When Ta3MoWC5 [Imm2, no. 44] is calculated with DFT-PBE (remark: doubtful: the cell and its end members may not have kept one structure), the energy of mixing from Ta3Mo2C5 and Ta3W2C5 in the Immm structure is -1.235 meV/atom.

We ran DFT-PBEsol on the point defect Vac_{Zr}⁰ in cubic Laves phase ZrV2 (24-atom cell) and found that its density of states within about 0.4 eV of the Fermi level is 1.466 states/eV per atom.

When the NbW(010) surface [Cmme, no. 67] (6.9 Å film) is calculated with DFT-PBEsol (remark: doubtful: it includes the strain energy of another functional's geometry), the surface energy is 3.1 J/m2.

When the PtPdGeSi(010) surface [P21/m, no. 11] (3.6 Å film) is calculated with DFT (LDA), the density of states within about 0.2 eV of the Fermi level is 0.659 states/eV per atom.

We ran DFT-PBE on BaPdF4 [I4/mcm, no. 140] and found that its calculated widest gap near the Fermi level is 2.233 eV and its calculated gap between filled and empty levels is 1.315 eV.

We ran DFT-PBEsol on the point defect V_{Cd}⁰ in ordered Cd0.25Zn0.75S [P3m1, no. 156] (32-atom cell, from the pure elements) and found that its defect formation energy is 3.3 eV.

When a sheet of ZrSeTe [R3m] (1 layer) is calculated with rSCAN (remark: doubtful), the ionization energy is 5.8 eV.

We ran DFT-HSE06 on GeSi2N4 [P21/m] and found that its calculated widest gap near the Fermi level is 5.141 eV and its calculated gap between filled and empty levels is 5.141 eV.

When SnSSe [Cm] is calculated with optB88-vdW (remark: doubtful: it includes the strain energy of another functional's geometry), the energy of formation is -0.4 eV/atom.

When the point defect Cl_{S} (site 3 of 3) in ordered W0.4Mo0.6S0.6Se1.4 [Cm, no. 8] (1 in 6) is calculated with rVV10 (remark: doubtful: it relaxed to a cell whose proportions differ from the given one's by over 8%), the calculated widest gap near the Fermi level is 0.697 eV and the calculated gap between filled and empty levels is 0.000 eV.

We ran DFT-PBE on a neutral Na-on-Sb antisite in NaAg2SbS4 [I-42m] (32-atom cell, from the pure elements) (remark: doubtful) and found that its defect formation energy is 2.9 eV.

When the (11-20) surface of Ag2CuAl [P3m1] (8.5 Å film) is calculated with DFT-PBEsol, the mean distance to the nearest neighbour is 2.546 Å, the distance between the film's outermost nuclei is 7.149 Å and the shortest distance between two atoms is 2.391 Å.

We ran DFT-PBEsol on the point defect C_{N} (next to 6 Ti) in ordered Hf0.25Ti0.75N [P4/mmm, no. 123] (12.5% C) and found that its density of states within about 0.4 eV of the Fermi level is 0.379 states/eV per atom.

When the point defect V_{O}⁰ (next to 3 Al) in Al4SiO8 [C2/m, no. 12] (26-atom cell) is calculated with DFT-PBEsol, the calculated widest gap near the Fermi level is 3.633 eV and the calculated gap between filled and empty levels is 3.633 eV. When undoped Al4SiO8 (mullite, Pbam) is measured, the band gap is 7.7 eV (single crystal, 2:1-mullite).

We ran DFT-PBE on the (110) surface of zinc-blende SiGe [F-43m] (15.8 Å film, hydrogen-capped) and found that its distance between the film's outermost nuclei other than H is 13.82 Å and its shortest distance between two atoms other than H is 2.409 Å.

When Sr2SnS4 [Ama2, no. 40] is calculated with PBE0, the calculated widest gap near the Fermi level is 4.407 eV and the calculated gap between filled and empty levels is 4.407 eV.

When the ordered Ta0.5Nb0.5B(010) surface [Amm2, no. 38] (6.5 Å film) is calculated with DFT-PBEsol, the work function is 4.2 eV.

We ran r²SCAN+rVV10 on a two-dimensional (2D) nanosheet of GeBi2Te4 [R3m, no. 160] (1 layer) (remark: doubtful) and found that its ionization energy is 5.4 eV.

We ran DFT-HSE06 on the In2Al2N3P(010) surface [Cm, no. 8] (5.3 Å film) and found that its calculated band gap is 1.9 eV.

When the (100) surface of TiWO5 [Pmn21] (3.8 Å film) is calculated with DFT-PBE, the electron affinity is 4.3 eV.

We ran DFT-PBEsol on InGaSc4N6 [Cm] and found that its mean distance from Sc to its 4 nearest neighbours is 2.136 Å.

When Ga5N2P2As [R3m] is calculated with DFT-r2SCAN, the lattice constant a is 3.625 Å and the lattice constant c is 44.84 Å.

We ran optB86b-vdW on the WGeSi(110) surface [I4mm, no. 107] (13.9 Å film) and found that its density of states at the Fermi level is 0.624 states/eV per atom.

When Ge2Sb2Se2Te3 [Cm] is calculated with DFT-PBE, the calculated band gap is 0.0 eV.

When AuPb2Sn2 [Aea2, no. 41] is calculated with PET-MAD-S 1.6 (machine-learned potential) (remark: without LO-TO splitting), the top optical phonon is 129 cm-1.

We ran DFT-PBEsol on Ge substituting for In (site 2 of 2) in In2GaAl2N5 [R3m] (1 in 6) and found that its lattice constant a is 3.263 Å, its lattice constant c is 40.30 Å, its mean distance from the doped site to its 4 nearest neighbours is 1.885 Å and its change in volume per atom is -1.548 %.

We ran DFT-PBEsol on the point defect B_{C} (site 2 of 3) in Si5C3Ge2 [Cm, no. 8] (16.7% B) (remark: doubtful) and found that its density of states within about 0.4 eV of the Fermi level is 0.110 states/eV per atom.

We ran DFT-r2SCAN on the Al2InGa3Sb6(010) surface [Cm, no. 8] (19.7 Å film) and found that its surface energy is 0.6 J/m2.

When the CsCNS(100) surface [Pnma, no. 62] (12.3 Å film) is calculated with DFT-r2SCAN, the electron affinity is 0.9 eV.

When the point defect Zn_{In} in Ti2InN MAX phase (1 in 8) is calculated with DFT-PBEsol, the lattice constant a is 3.045 Å, the lattice constant c is 13.81 Å, the mean distance from the doped site to its 12 nearest neighbours is 2.977 Å and the change in volume per atom is -1.041 %.

We ran PET-OMat-S (machine-learned potential) on the CoPd(100) surface [C2/m, no. 12] (4.4 Å film) and found that its surface energy is 1.5 J/m2.

We ran DFT-r2SCAN on Fe4B3 [C2/c, no. 15] and found that its density of states within about 0.4 eV of the Fermi level is 0.474 states/eV per atom, its spin polarisation near the Fermi level is -27.45 % and its largest spin moment on one atom is 2.322 μB.